| Compound | Symmetry | Case | Theory | Remark | Result |
|---|---|---|---|---|---|
| amorphous oxide of Ga and Zn in the atomic ratio 5:1 | - | O atom (bonded to 2 Ga and 1 Zn; 3.45 Å from the defect) at an O vacancy holding one H (charge +1; as H on metal; the missing O was bonded to 2 Ga and 1 Zn; nearest metals Ga at 1.8 Å, Ga at 2.2 Å, Zn at 2.4 Å, Ga at 2.9 Å and Ga at 3.1 Å) | HSE06 on r2SCAN geometries | such values missed their lab check; a learned potential made the glass | oxygen-17 quadrupolar coupling C_Q -5.57 MHz |
| sinoite (disilicon dinitride oxide) | - | Ni<sub>Si</sub> center, charge 0, spin 2, about C1 symmetry | HSE06 | - | sum of N atomic spin populations 1.61 electrons; sum of Ni atomic spin populations 2.04 electrons; sum of O atomic spin populations 0.28 electrons; sum of Si atomic spin populations 0.07 electrons |
| NH<sub>2</sub>/H-terminated AlN(10-10) (one NH<sub>2</sub> on each surface Al, one H on each surface N) | - | band of the wag of NH2 bonded to Al and Hf (mixed with the twist of NH2 bonded to Al and Hf; one mode per cell) at the reacting site after the step N-H* + HfCl4 → N-HfCl3* + HCl, 0.9 nm² cell | HSE06-D3(BJ) | not checked against measurements; this method's intensities are noisy here, and weak ones by twofold or more; the product may have lower forms | IR intensity per cell with the field normal to the surface 44 km/mol |
| reaction Ni(iPr-dad)2* → Ni(iPr-dad)* + iPr-dad* on Ni/Si-terminated NiSi(111) precovered with 0.6 iPr-dad per nm² | - | 1.54 nm² cell, iPr-dad: 1,4-diisopropyl-1,4-diazabutadiene | harmonic transition-state theory on optB88-vdW//rev-vdW-DF2 | the same calculation in rev-vdW-DF2 missed its lab check on clean surfaces' barriers; the layer rearranges into a higher form than its reference, and a lower one may exist; DFT didn't follow the whole path; may be too fast, as any rise to the separated fragments isn't counted | base-10 logarithm of the forward reaction rate constant in s⁻¹ at 200 °C 7.7; base-10 logarithm of the forward reaction rate constant in s⁻¹ at 300 °C 8.7; base-10 logarithm of the forward reaction rate constant in s⁻¹ at 400 °C 9.4 |
| SiH<sub>3</sub>Cl/monoclinic ZrO<sub>2</sub>(-111) adsorption system, bare surface | - | coverage 0.75 per nm², reacted: split into SiH3 (on O) and Cl (on Zr), 1 Si-Cl bond opened | ωB97M-V//r2SCAN+rVV10 | not checked against measurements; other products may be lower | energy change on reactive adsorption of the gas-phase molecule (negative if exothermic) -2.46 eV |
| amorphous multicomponent oxide with In, Ga and Zn cations in a mole ratio of 1:2:1 | - | O atom (neighbours Ga at 1.80 Å (which has 4 O), Ga at 1.83 Å (4 O), Zn at 1.94 Å (4 O)), defect-free, quenched sample 5, 1 eV broadening, energy scale calibrated to ZnO's measured peak | r2SCAN with half a core hole | not checked against measurements; a learned potential made the glass | peak absorption cross section at the oxygen K edge (1st peak out of 3) 1.16 Mb; σ<sub>abs</sub> at O K-edge peak 2 of 3 1.13 Mb; peak absorption cross section σ<sub>peak</sub> at the oxygen K edge (3rd peak out of 3) 0.74 Mb |
| individual magnesium atom adsorbed on Si(111) whose outermost atoms are each terminated by one hydrogen atom | - | - | PBEsol | the same calculation in r2SCAN+rVV10 missed its lab check on barriers | hopping diffusion barrier E<sub>hop</sub> along the lowest-barrier direction 0.028 eV |
| amorphous oxide of In and Zn in the atomic ratio 5:1 | - | O atom (neighbours In at 2.13 Å (which has 5 O), In at 2.13 Å (6 O), In at 2.17 Å (4 O), Zn at 2.21 Å (5 O); 2.9 Å from the defect) at an O vacancy with one H 2.3 Å away (charge 0; as H on metal; the missing O was bonded to 3 In; the metals nearest to the vacant site are In at 1.9 Å, In at 2.1 Å, In at 2.2 Å, In at 2.9 Å and In at 3.3 Å) | r2SCAN | not checked against measurements; a learned potential made the glass; it may ionize in a larger cell; this form is never the stable one in HSE06 | isotropic component of the ¹⁷O hyperfine tensor -41.6 MHz; smallest-magnitude principal component of the oxygen-17 hyperfine interaction -32.8 MHz; ¹⁷O hyperfine tensor eigenvalue of second-largest magnitude -33.3 MHz; oxygen-17 principal hyperfine parameter A of largest magnitude -58.8 MHz |
| hexagonal lanthanum sesquioxide | P-3m1 | nearest-neighbor N<sub>O</sub>–N<sub>O</sub> pair, charge -1, spin 1/2, on the O site with 6 La at a mean 2.73 Å and the O site with 4 La at a mean 2.39 Å, about Cs symmetry, nucleus: La with 6 O at 2.37 to 2.86 Å and 1 N at 2.39 Å, 5.08 Å from the atom with the most spin | HSE06 | this charge is never the stable one | local spin population from Voronoi analysis 0.003 electrons; site-projected net spin of p character (PAW sphere) 0.001 electrons; d-projected spin magnetization within the atom's PAW sphere 0.001 electrons; f component of the site's PAW-sphere spin magnetisation 0.001 electrons |
| ZrSSe (Se-Zr-S from the top) on HfSe<sub>2</sub> in the AbC BcA stacking | - | sites lettered from the bottom, anions in capitals, strained to a common lattice | r2SCAN+rVV10 | not checked against measurements | VBM at Γ relative to the vacuum level above -5.993 eV; fraction of the VBM state localized on layer 1 from the bottom 99 %; fraction of the VBM state localized on layer 2 from the bottom 1 %; conduction band minimum at M relative to the top vacuum level -5.278 eV; CBM weight on layer 1 from the bottom 28 %; CBM weight on layer 2 from the bottom 72 % |
| amorphous oxide of Ga and Zn in the atomic ratio 1:2 | - | O atom (bonded to 2 Ga and 1 Zn; 3.69 Å from the defect) at interstitial H (charge -1; as a hydroxyl; nearest metals Ga at 2.3 Å, Ga at 2.5 Å, Ga at 2.5 Å, Zn at 3.0 Å and Zn at 3.5 Å) | HSE06 on r2SCAN geometries | such values missed their lab check; a learned potential made the glass; metals trap two of the electrons, and in HSE06 such forms are almost never as stable as charge +1 | oxygen-17 quadrupolar coupling C_Q 6.03 MHz |
| clean Pt(111) surface | - | Cl atom (bonded to 3 Pt of the surface) of reacted Si2Cl6 (split into Cl3Si (on Pt), Cl2Si (on Pt) and Cl (on Pt)), coverage 0.94 per nm² | r2SCAN ΔSCF on r2SCAN+rVV10 geometries | its lab check passed, but had no case like this; other products may be lower | BE(Cl 2p3/2) relative to the Fermi edge with single-line experimental calibration 198.31 eV |
| alpha-aluminum(III) oxide | - | nearest-neighbor Y<sub>Al</sub>–Y<sub>Al</sub> pair, charge +1, spin 1/2, about C1 symmetry, nucleus: Al with 6 O at 1.85 to 1.97 Å, 1.88 Å from the atom with the most spin | HSE06 | the isotropic part lacks core polarization | ²⁷Al isotropic hyperfine coupling constant -14.6 MHz; axial part b of the aluminum-27 hyperfine interaction (A∥ = A<sub>iso</sub> + 2b) 0.81 MHz |
| saddle point of the gas-phase protolysis reaction WOF<sub>4</sub> + CH<sub>3</sub>CH(CH<sub>3</sub>)OH → WO(CH<sub>3</sub>CH(CH<sub>3</sub>)O)F<sub>3</sub> + HF | - | singlet path | ωB97X-D3(BJ) | - | bond-forming H···F distance 1.17 angstrom; forming-bond H-F Mayer BO 0.47 |
| bare θ-TaN(0001), ending in Ta | - | surface Ta atom (bonded to 3 N, and to O and 2 C of the adsorbate; 0.1 Å above the adsorbate-free surface's top heavy atom) beside reacted Mo(CO)6 (split into C5MoO5 (on Ta) and CO (on Ta)), coverage 1.12 per nm² | RPBE ΔSCF on r2SCAN+rVV10 geometries | its lab check passed, but had no case like this; the surface is metastable, as it has a lower form; other products may be lower | XPS chemical shift of Ta 4f7/2 from the substrate component 0.08 eV |
| amorphous multicomponent oxide with In, Ga and Zn cations in a mole ratio of 3:2:1 | - | O atom (bonded to 1 In and 2 Ga at 1.83 to 2.11 Å), defect-free, quenched sample 8 | r2SCAN | such values missed their lab check; a learned potential made the glass | oxygen-17 quadrupolar coupling C_Q 5.43 MHz; quadrupole asymmetry parameter η 0.36 |